We ran DFT (PBEsol) on the band of the Si-O stretch of O bonded to Hf and Si (mixed with the Hf-O stretch of O bonded to Hf and Si; one mode per cell) at the reacting site after the step O-H* + HfCp2Cl2 → O-Hf(C5H5)2Cl* + HCl on OH-terminated α-cristobalite SiO2(101) with 4.9 single Si-OH groups per nm² (simulation cell of 1.6 nm²) (remark: such values missed their lab check in r2SCAN+rVV10; the product may have lower forms) and found that its ω_harm is 1025 cm-1.
When the C(B)-C(B) associate in h-boron nitride (at the measured lattice, charge +1, spin 1/2, about C2v symmetry, nucleus: N with 1 C at 1.39 Å and 2 B at 1.46 to 1.47 Å, 1.39 Å from the atom with the most spin, mean of 2 alike) is calculated with hybrid DFT (HSE06), the isotropic hyperfine parameter A_iso of ¹⁴N is -0.98 MHz, the ¹⁴N anisotropic hyperfine constant b (A∥ = a + 2b) is 3.36 MHz, the ¹⁴N quadrupole coupling constant e²qQ/h is 2.52 MHz, the electric field gradient asymmetry parameter is 0.33, the atomic spin population (Voronoi partitioning) is 0.056 electrons and the PAW-sphere p spin population of the atom is 0.030 electrons.
When Hf on Al's site next to O on N's site in wurtzite AlN (P63mc) (charge -1, Cs symmetry) is calculated with DFT (r2SCAN), the average distance between the defect O atom and 2 neighboring Al atoms is 1.784 Å and the net integrated spin magnetization is 1 Bohr magnetons.
When Al(CH3CH(CH2)CH3)(hfac) adsorbed on Al/Cu-terminated η2-CuAl(001) (axes b < c < a) (hfac: hexafluoroacetylacetonate) is calculated with RPBE//rev-vdW-DF2 (remark: the same calculation in rev-vdW-DF2 missed its lab check), the ΔEf (vs. Al(s), CH4(g), H2O(g), HF(g), H2(g)) is 11.92 eV.